DFT results

4H-silicon carbide, Mg replacing Si next to a C-on-Si antisite (Mg_Si–C_Si), 4H polytype, charge +1, spin 3/2, on the hexagonal site of Si and the quasi-cubic site of Si, about Cs symmetry, nucleus: Si with 4 C at 1.85 to 1.88 Å, 1.85 Å from the atom with the most spin, mean of 2 alike by DD-PBE0 on HSE06 geometries (remark: the isotropic part lacks core polarization) -> ²⁹Si a_iso 15.5 MHz, A_dip(²⁹Si) (A∥ = A_iso + 2A_dip) -0.65 MHz
diamond cubic silicon in Fd-3m, substitutional Se next to substitutional Sb (Se_Si–Sb_Si), charge 0, spin 1/2, about C3v symmetry, nucleus: Si with 4 Si at 2.36 Å, 4.46 Å from the atom with the most spin, mean of 3 alike by r2SCAN on HSE06 geometries (remark: probably depends on the cell's size; the isotropic part lacks core polarization) -> ²⁹Si a_iso -14.3 MHz, A_dip(²⁹Si) (A∥ = A_iso + 2A_dip) 0.11 MHz
β-silicon nitride, Se replacing N (Se_N), charge +2, spin 1/2, on the N site with 3 Si at a mean 1.73 Å, about C3h symmetry, nucleus: Si with 3 N at 1.68 to 1.69 Å and 1 Se at 2.25 Å, 2.25 Å from the atom with the most spin, mean of 3 alike by r2SCAN on HSE06 geometries (remark: the isotropic part lacks core polarization) -> ²⁹Si a_iso 8.90 MHz, A_dip(²⁹Si) (A∥ = A_iso + 2A_dip) 0.51 MHz